{"formula": "interstitial O in loosely packed, low-density amorphous InGaZnO4 (4.75 g/cm³)", "case": "mean over sites", "xc": "r2SCAN + transition-state theory", "remark": "a learned potential made the glass; not checked against measurements; a lower hop is often missed", "log₁₀(k/s⁻¹) for the lowest-barrier hop of the excess oxide ion, q = -2, 100 °C": 3.4, "log₁₀(k/s⁻¹) for the lowest-barrier hop of the excess oxide ion, q = -2, 250 °C": 6.2, "log₁₀(k/s⁻¹) for the lowest-barrier hop of the excess oxide ion, q = -2, 400 °C": 7.7}